First-principles data

rutile SnO2 [P42/mnm], Nb on Sn's site next to Zn on Sn's site, charge 0, spin 1/2, about Cs symmetry, nucleus: Sn with 6 O at 2.05 to 2.07 Å, 4.8 Å from the atom with the most spin, mean of 2 alike by HSE (remark: the isotropic part lacks core polarization) -> ¹¹⁹Sn isotropic hyperfine parameter 12.3 MHz, axial component b of the tin-119 hyperfine tensor (A∥ = A_iso + 2b) -0.81 MHz